the elementary step CCHC(O)CHCCHC* + * → CCHCCHCO* + CHC* on Ru(0001) was studied in RPBE//rev-vdW-DF2, where its activation energy from the adsorbed reactant equals 1.17 eV. the elementary step CCH2OH* + * → CH2C* + OH* on Co(0001) was studied in harmonic transition-state theory on optB88-vdW//rev-vdW-DF2 (remark: the same calculation in rev-vdW-DF2 missed its lab check on barriers), where its log10 of the forward rate coefficient in s⁻¹ at 200 °C equals 6.4, its log10 of the forward rate coefficient in s⁻¹ at 300 °C equals 7.4, its log10 of the forward rate coefficient in s⁻¹ at 400 °C equals 8.2 and its common logarithm of the rate constant of the back reaction in s⁻¹ per site, at 300 °C and unit coverages equals 0.5. The Si-vacancy pair (Si_Ge–V_Ge) in rutile GeO2 (space group P42/mnm) (in its lowest form at each charge) was studied in HSE06 (remark: not checked against measurements), where its trace of the relaxation volume tensor for q = -3, EF at the VBM equals 4.3 Å^3 and its charge-state -3 relaxation volume, Fermi level pinned to the conduction band edge equals -21.1 Å^3. Within ωB97M-V without VV10//ωB97X-D3(BJ), gaseous AlBr3(NHMe2) (name: tribromo(dimethylamine)aluminium) is found to have a dipole moment of 6.49 D. Within PBE0-D3(BJ)/SMD//B3LYP-D4 with no outer waters and a literature proton hydration energy, the aqueous equilibrium [WO2(C2H4O2)(OH)2(H2O)] ⇌ [WO2(C2H3O2)(OH)2(H2O)]⁻ + H⁺ (ligand, in any protonation state: acetate) (remark: the same calculation in ωB97M-V/SMD missed its lab check; the method's mean absolute error on like measurements is 4.1 log units) is found to have an ionisation constant pKa at 25 °C of 2.6. Within r²SCAN+rVV10, SiH3 adsorbed on β-Si3N4(0001) with 6.0 NH2 and 6.0 NH per nm² (coverage 0.67 per nm², intact) is found to have an energy cost of deforming the surface to its adsorbed geometry of 0.01 eV, an adsorbate distortion energy of 0.00 eV, an interaction energy of the strained adsorbate and surface in the distortion/interaction analysis of -0.25 eV, a non-local dispersion part of the adsorption energy of -0.15 eV, a ΔE_ZPE on adsorption of 0.05 eV and a top harmonic vibrational wavenumber of the adsorbate of 2252 cm-1. The reaction Mo(CO)6 → Mo(CO)5* + CO* at a full inhibitor layer of trimethoxy(propyl)silane (bound by Si(nPr)(OMe)3 → SiC5H13O2* + CH2O* + ½ H2; 2.0 per nm²), less one molecule per cell, on clean tungsten (110) surface (1.48 nm² cell, gas at 10 Pa) was studied in transition-state theory on optB88-vdW//r²SCAN+rVV10 (remark: not checked against measurements; from a constrained structure, not a true saddle; the reference layer relaxed to a lower form; with estimated vibrations), where its log10 of the backward rate constant (s⁻¹) at 250 °C equals 9.2 and its lg of the reactive collision probability at the surface at 250 °C equals 0.0. Within r²SCAN+rVV10, a gain peak (mostly the antisymmetric B-H stretch of BH2 bonded to Ge and Si) in the infrared difference spectrum (after less before, reacting groups only, field normal to the surface, 20 cm-1 line width) of the step BH3(g) + H* → BH2* + H2(g) (at a surface Ge atom next to Si) on Si(001)-2x1 with a chemisorbed H layer (2.4 nm² cell) (remark: not checked against measurements; this method's intensities are noisy on Si and Ge, and weak ones by twofold or more; the product may have lower forms) is found to have a ΔIIR gained per cell (equal-height single line) of 9.0 km/mol. Within scalar-relativistic LDA, a single gas-phase pair of neutral Ne and Tc atoms (lowest electronic state found, head-on collision, by centre-of-mass energy) (remark: not checked against measurements) is found to have a distance of closest approach at 1 eV of 1.972 angstrom, a distance of closest approach at 3 eV of 1.721 angstrom, a distance of closest approach at 10 eV of 1.429 angstrom, a distance of closest approach at 30 eV of 1.185 angstrom, a distance of closest approach at 100 eV of 0.903 angstrom and a distance of closest approach at 300 eV of 0.678 angstrom. The reaction OH* + aniline → NHPh* + H2O on amorphous MoO3 surface bearing 4.1 OH groups per square nanometer, a model of the native oxide on Mo metal (1.46 nm² cell, gas at 10 Pa) was studied in transition-state theory on optB88-vdW//r²SCAN+rVV10 (remark: r2SCAN+rVV10 missed its lab check on sticking probabilities; an upper limit; one patch of a glass that a learned potential made; with estimated vibrations), where its lg of the reactive collision probability at the surface at 250 °C equals -7.7. Within optB88-vdW//rev-vdW-DF2, a CH3C adlayer on the Si-terminated PtSi(011) surface (axes b < a < c) (1.58 nm² cell) (remark: not checked against measurements; the surface itself rearranges; at best metastable in rev-vdW-DF2; lies above a mixture of thinner and denser layers in rev-vdW-DF2; may be far too high, as forms that rebuild the surface were set aside) is found to have an E_form per adsorbate (mean, 6.3 nm⁻², reference states CH4(g), H2(g)) of 2.44 eV. An O atom (bonded to 3 In; to 4 In without the defect; 3.20 Å from the defect) at interstitial H (charge -1; as H on metal; nearest metals In at 1.9 Å, In at 2.0 Å, In at 2.7 Å, In at 2.9 Å and In at 3.4 Å) in amorphous indium-zinc oxide (5:1 In:Zn) was studied in HSE06 on r²SCAN geometries (remark: such values missed their lab check; a learned potential made the glass; usually not the lowest form at this charge; includes a lasting rearrangement of the glass), where its NQCC C_Q for ¹⁷O equals 4.04 MHz. Within B2GP-PLYP-D3(BJ)//ωB97X-D3(BJ), the gas-phase ion-pair formation e⁻ + InMe3(thf) → InMe2(thf)⁺ + CH3⁻ + e⁻ (thf: tetrahydrofuran) (remark: not checked against measurements) is found to have a 0 K thermochemical threshold energy of 7.58 eV. the gas-phase reaction MnCp(vtms)(CO)2 → MnCp(vtms)(CO) + CO (vtms: vinyltrimethylsilane) was studied in r²SCAN-D4//PBE0-D3(BJ) (remark: this method missed its lab check; the functionals disagree widely), where its bond dissociation enthalpy, ΔH_298 equals 177.2 kJ mol⁻¹. Within ωB97M-V//ωB97X-D3(BJ), gaseous GeCl(OEt) (name: chloro(ethoxo)germanium) is found to have a weight of Ge-centered 4p orbitals in the relaxed anion's excess-electron orbital of 88 %, a weight of Cl-centered 3p orbitals in the relaxed anion's excess-electron orbital of 5 % and an excess-electron orbital RMS radius (optimised anion) of 2.0 angstrom. Within HSE06, (Ca, Nb)-codoped w-GaN with Ca on 16.7% and Nb on 8.33% of cation sites (stress-free, one quasi-random Ga36Ca8Nb4N48 cell, single domain) (remark: not checked against measurements) is found to have a piezoelectric tensor element e33 of 0.96 C/m², a piezoelectric tensor element e31 of -0.40 C/m², a piezoelectric tensor element e15 of -0.28 C/m² and an e31,eff of a substrate-clamped thin film of -0.79 C/m². Within DD-r²SCAN, Mo at an interstitial site (Mo_i) in m-HfO2 (net spin 1 μB at charge -3 and 0 μB at charge -4) (remark: one charge is never the lowest (negative U); the host also self-traps holes; such values missed their lab check) is found to have a vertical emission energy for radiative hole capture at charge state -4 of 5.14 eV. Within harmonic transition-state theory on r²SCAN+rVV10//rev-vdW-DF2, the reaction of adsorbed Al(N(CH3)2)3 with adsorbed ScCl3 to give adsorbed Al(N(CH3)2)3Cl and ScCl2 on the Al/Sc-terminated (111) surface of Al3Sc (remark: the same calculation in rev-vdW-DF2 missed its lab check on barriers) is found to have a log10(kf/s⁻¹) at 200 °C, per site at unit coverages of -2.1, a log10(kf/s⁻¹) at 300 °C, per site at unit coverages of 0.4, a log10(kf/s⁻¹) at 400 °C, per site at unit coverages of 2.1 and a common logarithm of the rate constant of the back reaction in s⁻¹ per site, at 300 °C and unit coverages of 9.1. the aqueous cleavage of the Si-N bond of Si(OH)2-NH in the ring Si(OH)2NH(SiH2NH)3 (a cluster model of silicon nitride) by water (3 further explicit waters, in pure water, associative path) was studied in r²SCAN-D4/SMD//B3LYP-D4 (remark: this method missed its lab check), where its ΔG of the product complex vs. separated reactants (25 °C) equals -20.4 kJ mol⁻¹. Within LC-ωPBE-D3(BJ)/SMD//B3LYP-D4 with no outer waters, the aqueous conversion of [In(H2P2O7)(H2O)5]⁺ (octahedral, singlet, ligand bound by 1 phosphoryl O, protonated at phosphoryl O ×2) to [In(H2P2O7)(H2O)4]⁺ (octahedral, singlet, ligand bound by 2 phosphoryl O, protonated at phosphoryl O ×2) (balanced by liquid water; ligand, in any protonation state: pyrophosphate) (remark: not checked against measurements) is found to have a ΔG⦵ at 25 °C of -9.0 kJ mol⁻¹. Within r²SCAN, an extra Ru atom in amorphous ZrB2 (relaxed from the largest voids, mean over sites) (remark: a learned potential made the glass) is found to have a q_Bader(Ru) at the energy minimum of -0.74 e, a Bader volume of Ru at its equilibrium site of 17.1 Å^3, a magnetic moment of Ru at rest of 0.0 Bohr magnetons and a shortest interatomic distance from Ru after relaxation of 2.10 angstrom. Substitutional Sc on the Si site (Sc_Si) in 4H-SiC (4H polytype, quasi-cubic (k) Si site, charge -1, no free-carrier scattering, 1e20 defects/cm³, averaged over directions) was studied in r²SCAN + T-matrix and Boltzmann transport (remark: this method missed its lab check on dopants that give free carriers; the defect's scattering is probably a little low), where its reduction in lattice thermal conductivity at 300 K equals 50 % and its excess thermal resistivity at 300 K equals 2.3 m K/kW. Substitutional F on the Si site (F_Si) in beta-MoSi2 (in the growth that favours it most, with chemical potentials relative to the elements of -4.11 eV for F and -0.49 eV for Si) was studied in r²SCAN with HSE06 band edges + a hydrogenic model with r²SCAN's band mass (remark: an unsure finite-size correction; not checked against measurements), where its defect formation energy of the -1 charge state for EF at the valence band edge equals 4.02 eV and its defect formation energy of the -2 charge state for EF at the valence band edge equals 4.03 eV. An O atom (bonded to 1 Al at 1.90 Å, 2 Hf at 2.05 to 2.17 Å and 1 Ti at 2.33 Å; 1.6 Å into the monoclinic HfO2(001) from the electrode's outer plane) in a stack of monoclinic HfO2(001) between Ti3AlC(001) electrodes was studied in LAK ΔSCF on r²SCAN geometries (remark: atoms' shifts narrowly missed their lab check; one small model of the interface; the stack's own moments are left out; the oxide's binding energies are probably too high), where its O 1s XPS peak position in binding energy (EF = 0, calibrated to one measured peak) equals 531.50 eV. the gas-phase ion-pair formation e⁻ + SiH3(iPr-amd) → SiH2(iPr-amd)⁺ + H⁻ + e⁻ (iPr-amd: N,N'-diisopropylacetamidinato) was studied in B2GP-PLYP-D3(BJ)//ωB97X-D3(BJ) (remark: not checked against measurements), where its 0 K thermochemical threshold energy equals 7.32 eV. Within r²SCAN-D4/SMD//B3LYP-D4, Ge–N bond cleavage in Ge(OH)3-NHGe(OH)3 (a cluster model of the oxidized germanium nitride surface) by F⁻ in aqueous solution (3 further explicit waters, etchant at 1 mol/L, associative path) (remark: this method missed its lab check) is found to have a fourth transition-state free energy with respect to infinitely separated reactants (germanium–nitrogen bond cleavage, 25 °C) of 17.1 kJ mol⁻¹ and a ΔG of the product complex vs. separated reactants (25 °C) of -26.1 kJ mol⁻¹. Within LAK on r²SCAN geometries, a Zn atom (neighbours O at 1.93, 1.96, 2.16 and 2.18 Å; H at 1.64 Å; nearest metal Zn at 2.83 Å; 1.64 Å from the defect) at interstitial H (charge 0; as H on metal; nearest metals Zn at 1.6 Å, Zn at 1.8 Å, In at 2.7 Å, Zn at 2.9 Å and Zn at 2.9 Å) in amorphous indium-zinc oxide (1:5 In:Zn) (remark: a learned potential made the glass; the structure isn't a minimum in HSE06; the isotropic part lacks core polarization; this form is never the stable one in HSE06) is found to have a ⁶⁷Zn isotropic hyperfine parameter A_iso of -6.0 MHz, a smallest-magnitude principal component of the zinc-67 hyperfine interaction of -11.4 MHz, an intermediate-magnitude principal value of the ⁶⁷Zn hyperfine tensor of 12.5 MHz and a principal ⁶⁷Zn hyperfine coupling constant of largest magnitude of -19.3 MHz. An ordered monolayer of the alcohol C4H10O (R-OH → RO* + H*, R = butyl, H* on a surface anion) on bare α-Al2O3(0001) (3.41 molecules per nm², 2 per cell) was studied in rev-vdW-DF2 (remark: not checked against measurements; protons moved, so the layer isn't quite the equation's product; a surface atom has sunk, which raises the work function, and another form may be as low), where its monolayer formation energy per molecule from the uncoated substrate and the vapor (negative values favorable) equals -2.09 eV and its grafting energy per unit area from the vapour onto the ungrafted surface (negative = favourable) equals -7.1 eV/nm². Within r²SCAN, a free-standing (112) slab, 0.65 nm thick, of tantalum phosphide (TaP) (space group I41md) (6 atomic layers, unlike faces with the top one Ta-terminated, 300 K, current along [11-1]) (remark: not checked against measurements; magnetic here, unlike the bulk, perhaps spuriously; functionals differ widely on its moments) is found to have a ballistic Landauer conductance per unit width at μ − EF = -0.2 eV of 1.71 G₀/nm, a ballistic Landauer conductance per unit width at μ − EF = -0.1 eV of 1.49 G₀/nm, a ballistic Landauer conductance per unit width at μ − EF = +0.1 eV of 1.68 G₀/nm and a ballistic Landauer conductance per unit width at μ − EF = +0.2 eV of 2.34 G₀/nm. An O atom (in C3H6O; bonded to C, and to Si of the surface) of reacted acetone (turned into C4H9O (with CH3 from the slab, on Si)) on α-cristobalite SiO2(101) with 2.4 OSiMe3 and 2.4 OH per nm² (coverage 0.61 per nm²) was studied in HSE06 ΔSCF on r²SCAN+rVV10 geometries (remark: not checked against measurements; one of several forms of this termination; other products may be lower), where its core-level O 1s binding-energy shift (relative to O bonded to C in gaseous acetone) equals -1.57 eV. One CO molecule in P-doped silica glass (PSG, atomic P/Si = 1/8, Si32P4O74 supercell) (at one cell's bottleneck, in a ring of 9 Si, 1 P and 10 O atoms, centred 2.13 Å from the nearest atom of the undisturbed glass, closest contact C to O 2.47 Å, at the transition state) was studied in r²SCAN+rVV10 (remark: the glass is a bond-switching model), where its harmonic vibrational frequency of the guest's highest mode with the glass atoms frozen equals 2130 cm-1, its 2nd largest harmonic wavenumber of the guest species with the host immobilized equals 380 cm-1, its 3rd highest harmonic normal-mode frequency of the gas species with the glass network fixed equals 250 cm-1, its harmonic wavenumber ν̃ of the 4th highest guest mode in a rigid glass matrix equals 210 cm-1 and its harmonic wavenumber ν̃ of the 5th highest guest mode in a rigid glass matrix equals 160 cm-1. Within HSE06, an N vacancy near the interface of SiO2 on GaN(1-100) (1.8 Å into the GaN from interface 2, at a site bonded to 4 Ga) (remark: one site in one model; the defect moves or rebonds away from this site; a charge may be bound only by the small cell; this method missed its lab check) is found to have an effective correlation energy U (negative for negative-U behavior), charge state +2 of 1.12 eV and an effective correlation energy U (negative for negative-U behavior), charge state +1 of 3.76 eV.